zinc silicon nitride (ZnSiN2) (No. 160); PET-OMAD-S (machine-learned potential) (remark: without LO-TO splitting); highest optical phonon frequency at Γ: 1009 cm^-1
Na2SnBi5 (No. 139); DFT-r2SCAN; average DOS within approximately ±0.4 eV of the Fermi level: 0.509 states/eV per atom